Computed values

Q: What does TPSS give for bismuthinite (bismuth(III) sulfide)?
A: The directionally averaged hole effective mass (harmonic mean) is 2.449 m_e.

Q: What does revPBE0 give for Rb at the Cs position (site 2 of 2) in CsFeF4 in P4/nmm (1 in every 4 substituted) (remark: not the ground state)?
A: The calculated largest energy gap near the Fermi level is 4.522 eV, the calculated occupied-unoccupied gap is 4.522 eV, the total spin moment m_s of the cell is 20 μB and the largest local magnetic moment (spin contribution) is 4.380 μB.

Q: What does r²SCAN+SOC give for LaAuGe in P-6m2 (remark: doubtful: it includes the strain energy of another functional's geometry)?
A: The ΔE_f is -0.98 eV atom⁻¹.

Q: What does r2SCAN give for Ba2NbSnO6 in Fm-3m?
A: The density of states within about 0.4 eV of the Fermi energy is 0.202 states/eV per atom.

Task: estimate the TASK result for the (110) surface of Ba4Bi2S in C2/m (8.9-Å-thick slab).
Answer: calculated E_g^dir 2.124 eV

Q: What does vdW-DF2 give for P at the B position (3-fold site) in UNiB4 in I4/mmm (1 in every 32 substituted)?
A: The density of states within about 0.4 eV of the Fermi energy is 0.905 states/eV per atom, the spin polarization ratio near the Fermi energy is 37.12 %, the total spin moment m_s of the cell is 11.54 μB and the largest local magnetic moment (spin contribution) is 1.432 μB.

Q: What does r2SCAN give for the (001) surface of Hf2Ta2NbC5 in I4/mmm (11.2-Å-thick slab)?
A: The surface energy per unit area is 1.75 J/m^2.

Task: estimate the SCAN result for neutral C in an interstitial position in ZrRh6Ge4 in P-6m2 (33-atom supercell, referenced to the pure elements) (remark: doubtful: it includes the strain energy of another functional's geometry).
Answer: formation enthalpy 2.04 eV

Q: What does PET-OMAD-S (machine-learned potential) give for the neutral Hg self-interstitial in Mg2HgZn2Te5 in Imm2 (30-atom supercell, referenced to the pure elements)?
A: The formation enthalpy is 1.25 eV.

Task: estimate the HSE06 result for Sb at the S position in Nb2W2STe7 in P3m1 (1 in every 4 substituted) (remark: doubtful: it includes the strain energy of another functional's geometry).
Answer: substitutional energy 1.56 eV

Task: estimate the LDA result for a 2D form of TiGeTe4 in Cmc21 (1-layer).
Answer: electron affinity (EA) 4.41 eV

Task: estimate the rMS-RPBEl result for the (11-20) surface of CaNiSi2 in P63/mmc (3.8-Å-thick slab) (remark: doubtful: it includes the strain energy of another functional's geometry).
Answer: surface energy per unit area 1.14 J/m^2

Q: What does PBEsol give for a neutral missing Au atom (12-fold site) in PtAu3In2 in C2/m (36-atom supercell)?
A: The mean outward displacement of first-shell atoms from the defect site is -0.108 Å and the largest displacement of a host atom is 0.514 Å.

Q: What does r2SCAN give for Cu at the Zn position in LiNbO3-type zinc metagermanate (1 in every 8 substituted)?
A: The total spin moment m_s of the cell is 1 μB and the largest local magnetic moment (spin contribution) is 0.680 μB.

Q: What does PBEsol give for a film, in (010) orientation, of MnFe3Co (thickness ≈ 8 Å, indices referred to the ordered cell, Ni substituted for the outermost Mn)?
A: The calculated band gap is 0.00 eV.

Q: What does PBEsol give for neutral W on the Al site in V3W2Al in P4/mmm (24-atom supercell, referenced to the pure elements)?
A: The formation enthalpy is 0.59 eV.